| Compound | Case | Theory | Remark | BE(Si 2p) − mean BE(Si 2p inside defect-free Si) [eV] | Initial-state (IS) core-level shift ΔE_IS of Si 2p, with the mean binding energy inside the defect-free silicon taken as zero [eV] | ΔBE(Si 2p), final-state term, w.r.t. mean line inside defect-free Si [eV] |
|---|---|---|---|---|---|---|
| SiO2 on Si(001) (model 2) | Si atom (bonded to 2 O at 1.60 to 1.62 Å, 1 H at 1.65 Å and 1 Si at 2.26 Å; bonded to the added H; 0.5 Å into the amorphous SiO2 from the interface) at interstitial H (charge +1; 0.2 Å into the Si from the interface) in a stack | PBEsol ΔSCF on HSE06 geometries | atoms' shifts narrowly missed their lab check; one small model of the interface; includes a wider rearrangement of the stack; atoms move off their sites; the frozen core made Si's shifts 12% too large in test molecules; includes this model's interface dipole | 2.63 | 1.99 | 0.64 |